We ran PBEsol on Ti2VSn in No. 40 and found that its volume is 16 Å³/atom.

When LaLuY2O6 in No. 6 is calculated with LDA, the volume is 13 Å³/atom.